DFT results

Crystal	Space group	Theory	Plasma frequency [eV]	√⟨v_F²⟩ [×10⁵ m/s]	Resistivity–mean free path product (ρλ) [×10⁻¹⁶ Ω m²]	Minimum plasma frequency [eV]	Maximum Drude plasma frequency [eV]	Resistivity–mean free path product along the best axis [×10⁻¹⁶ Ω m²]
Bi2La2OS4F	P-4m2	r2SCAN	4.41	7.84	21.2	0.15	5.40	14.1
Pt2IrFe3	P4/mmm	r2SCAN	3.50	3.54	15.1	3.17	4.07	11.6